Computed values

Formula & Symmetry & Case & Theory & Remark & Result \\
\hline
bare α-Al2O3(1-102) & - & ordered monolayer of the alcohol C4H10O (R-OH → RO* + H*, R = butyl, H* on a surface anion), 2.74 molecules per nm², 2 per cell & BEEF-vdW on rev-vdW-DF2 geometries & this kind of calculation missed its lab check; such changes were mostly too negative; protons moved, so the layer isn't quite the equation's product & change in work function on coating (the step in the vacuum level, with no band bending) -1.26 eV \\
P21/c Hf₀.₅Zr₀.₅O₂ with 3.12% of the cations replaced by Zn and 3.12% by W & - & stress-free, one quasi-random Hf15Zr15ZnWO64 cell & r²SCAN & not checked against measurements & mean optical permittivity 4.77 \\
gaseous SeCl(NH2) & - & name: amidochloroselenium & binary-encounter-Bethe (BEB) theory on G0W0 levels//ωB97X-D3(BJ) & not checked against measurements & total electron-impact ionization cross section at 10 eV 0.181 Å²; total electron-impact ionization cross section at 12 eV 0.740 Å²; total electron-impact ionization cross section at 15 eV 2.27 Å²; total electron-impact ionization cross section at 20 eV 4.73 Å²; total electron-impact ionization cross section at 30 eV 7.96 Å²; total electron-impact ionization cross section at 50 eV 10.3 Å² \\
a free-standing (100) film of 12 cation layers cut from α-PbO2-type (Pbcn) GeO2 & - & indexed on a 4.3 × 5.3 × 4.8 Å cell, bare & r²SCAN+rVV10 & not checked against measurements & surface energy (mean of both faces) 2.10 J/m²; energy relative to the bulk rutile (P42/mnm) phase 377.5 meV per cation; energy of the crystal that it was cut from relative to the bulk rutile (P42/mnm) phase 99.7 meV per cation; magnitude of the difference between its faces' vacuum levels 0.00 eV \\
gallium vacancy in the vicinity of the interface between a pseudomorphic Al₀.₅Ga₀.₅N layer and GaN(0001) & - & 3.6 Å into the GaN from interface 1, the Ga face, (0001), of GaN against Al0.5Ga0.5N, at a site bonded to 4 N & HSE06 & one site in one model; this method missed its lab check & transition level above valence band of Al0.5Ga0.5N (-1/-2) 2.23 eV; transition level below conduction band of Al0.5Ga0.5N (-1/-2) 1.91 eV; transition level above valence band of GaN (-2/-3) 2.21 eV; transition level below conduction band of GaN (-2/-3) 1.00 eV; transition level above valence band of Al0.5Ga0.5N (-2/-3) 2.64 eV; transition level below conduction band of Al0.5Ga0.5N (-2/-3) 1.51 eV \\
Pt & Fm3̄m & iodine diffusing interstitially, on the way I takes a site of Pt and pushes that atom out, under 1 bar each of HI and H2, as if the solution stayed dilute and no compound formed & RPBE + harmonic transition-state theory on rescaled r²SCAN geometries and vibrations & not checked against measurements; run without spin, though r2SCAN would give the crystal moments; the small cell strains the interstitial, raising its energy; the small cell strains the saddle, raising its energy; one saddle of the network is mostly a move of host atoms, with an assumed prefactor & log10 of the permeability in atoms/(m s) (100 °C) -86.2; log10 of the permeability in atoms/(m s) (400 °C) -39.9; log10 of the permeability in atoms/(m s) (800 °C) -18.3 \\
CO dissociation (CO* → C* + O*) on Ru(0001) with atomic fluorine preadsorbed at 11.8 nm⁻² & - & 1.02 nm² cell & harmonic transition-state theory on optB88-vdW//rev-vdW-DF2 & the same calculation in rev-vdW-DF2 missed its lab check on clean surfaces' barriers; the barrier may be far too high, as the path may not begin at the reactant's lowest pose & log10 of the forward rate constant in s⁻¹ (200 °C) -27.7; log10 of the forward rate constant in s⁻¹ (300 °C) -20.8; log10 of the forward rate constant in s⁻¹ (400 °C) -15.9; log10 of the backward rate constant in s⁻¹ (300 °C, per site at unit coverages) -3.2; log10 of the reaction probability per collision from the gas (300 °C, if the layer doesn't block it) -24.8 \\
bare, unpassivated (110) RuAl & - & C atom (bonded to 3 H and Al, and to Ru of the surface) of intact adsorbed AlMe2(OiPr), coverage 1.00 per nm² & RPBE ΔSCF on r²SCAN+rVV10 geometries & not checked against measurements; at best metastable, as a reacted form is lower & core-level C 1s binding-energy shift (relative to C bonded to 3 H and Al in gaseous AlMe2(OiPr), 1.95 Å from its heavy neighbour, after adding the adsorbate-free surface's work function) -1.31 eV \\
amorphous In-Ga-O with In:Ga = 1:2 & - & metal with a share of the trapped electrons at interstitial H (charge -1; with two electrons trapped on metals) & HSE06 on r²SCAN geometries & such values missed their lab check, which had only other elements; a learned potential made the glass; some sites may ionize in a larger cell; some sites aren't minima in HSE06; most sites include a lasting rearrangement of the glass; most sites are probably less stable than at charge +1 & size of the quadrupole coupling C_Q of ¹¹⁵In (mean over 40 sites where that is In) 316 MHz; size of the quadrupole coupling C_Q of ¹¹⁵In (lowest of 40 sites where that is In) 116 MHz; size of the quadrupole coupling C_Q of ¹¹⁵In (highest of 40 sites where that is In) 502 MHz; scatter (1σ) of the size of the quadrupole coupling C_Q of ¹¹⁵In (over 40 sites where that is In) 92 MHz; size of the quadrupole coupling C_Q of ¹¹⁵In (mean over the 6 sites where it's bonded to 3 O) 374 MHz; size of the quadrupole coupling C_Q of ¹¹⁵In (mean over the 22 sites where it's bonded to 4 O) 323 MHz \\
SiO₂ (amorphous, dried, strained and exposed Si, free OH: 1.4/nm²) & - & C atom (bonded to 2 H, O and C; one of 4 alike) of intact adsorbed Si(OEt)4, coverage 0.69 per nm² & r²SCAN on r²SCAN+rVV10 geometries & one small patch, and a learned potential made the glass; the surface is metastable, as it has a lower form; at best metastable, as a reacted form is lower & Bader charge of C (ground state) 0.49 e; Bader charge of C (with the core hole, counting its charge) -0.58 e; adsorbate's gain of Bader electrons with the core hole (which overstates the charge transfer) 0.07; range of the initial-state C 1s shifts over the like atoms (highest less lowest) 0.43 eV \\
the reaction MoO2I2* + Al* → MoO2I* + AlI* on Mo(111) & - & - & optB88-vdW//rev-vdW-DF2 & the same calculation in rev-vdW-DF2 missed its lab check; a bond is so stretched that an adsorbate may be little more than its pieces; the barrier may be far too high, as the path may not begin at the reactant's lowest pose & activation barrier from the separately adsorbed reactants 1.06 eV \\
reaction Ni(iPr-dad)2* → Ni(iPr-dad)* + iPr-dad* on Ni/Si-terminated NiSi(111) precovered with 2.6 Si per nm² & - & 1.54 nm² cell, iPr-dad: 1,4-diisopropyl-1,4-diazabutadiene & rev-vdW-DF2 & the saddle has no imaginary mode on a rigid slab; the surface itself rearranges; DFT didn't follow the whole path & Ni-C distance in the transition state (breaking bond) 2.17 Å; net Bader charge on the adsorbate in the transition state -0.99 e; zero-point correction to the forward barrier -0.04 eV \\
hydroxylated (1̄11)-oriented monoclinic HfO₂ surface with 2.3 × 10¹⁴ terminal and 2.3 × 10¹⁴ bridging OH per cm² & - & band of the Mo-O stretch of O bonded to two Hf and Mo (mixed with the symmetric Hf-O stretch of O bonded to two Hf and Mo; one mode per cell) at the reacting site before the step O-MoF5* + H2O → O-MoF4(OH)* + HF (earlier: MoF6 binds at O-H and loses F as HF), 1.3 nm² cell & PBEsol & not checked against measurements; other bonds also changed, which the equation doesn't show & infrared intensity (per cell, field normal to the surface) 150 km/mol \\
amorphous In-Ga-O with In:Ga = 1:5 & - & Ga atom (bonded to 4 O at 1.80 to 1.92 Å), defect-free, quenched sample 8 & HSE06 on r²SCAN geometries & such values missed their lab check; a learned potential made the glass & quadrupole coupling C_Q of ⁷¹Ga 19.9 MHz \\
gaseous CHBr3 & - & name: tribromomethane & binary-encounter-Bethe (BEB) theory on G0W0 levels//ωB97X-D3(BJ) & not checked against measurements & total electron-impact ionization cross section at 12 eV 0.739 Å²; total electron-impact ionization cross section at 15 eV 3.11 Å²; total electron-impact ionization cross section at 20 eV 6.87 Å²; total electron-impact ionization cross section at 30 eV 11.5 Å²; total electron-impact ionization cross section at 50 eV 14.7 Å²; total electron-impact ionization cross section at 70 eV 14.9 Å² \\
aqueous [Ru(C₁₀H₁₂N₂O₈)(H₂O)]⁻ + e⁻ = [Ru(C₁₀H₁₂N₂O₈)(H₂O)]²⁻ & - & ligand, in any protonation state: ethylenediaminetetraacetate & PBE0-D3(BJ)/SMD//B3LYP-D4 with no outer waters and a literature proton hydration energy & the same calculation in ωB97M-V/SMD missed its lab check; the method's mean absolute error on like measurements is 0.38 V & standard reduction potential vs SHE -0.49 V \\